amorphous phase of In-Ga-Zn-O with 2:1:2 cation stoichiometry, O atom (bonded to 1 In, 1 Ga and 1 Zn; to 1 In, 1 Ga and 2 Zn without the defect; 2.67 Å from the defect) at an O vacancy holding one H (charge +1; as H on metal; the missing O was bonded to 1 In, 1 Ga and 1 Zn; nearest metals Ga at 1.9 Å, Zn at 2.2 Å, Zn at 2.7 Å, In at 3.0 Å and Ga at 3.7 Å) by r2SCAN meta-GGA (remark: not checked against measurements; a learned potential made the glass; without the cell's charged background, about 0.2 eV higher per unit of positive charge; with the core hole its sign may differ) -> initial-state ΔBE(O 1s) vs. the O mean in the defect-free film -0.07 eV, initial-state chemical shift of the O 1s XPS binding energy from the same atom's defect-free value 0.14 eV